Simulation summary

We ran DD-PBE0 on HSE06 geometries on substitutional Ca on the Al site in corundum (Al2O3) (charge 0, spin 1/2, about C1 symmetry, nucleus: Al with 6 O at 1.80 to 2.15 Å, 1.86 Å from the atom with the most spin) and found that its aluminum-27 nuclear quadrupole coupling eQV_zz/h is -6.48 MHz and its Voronoi atomic spin population ρ is -0.008 electrons.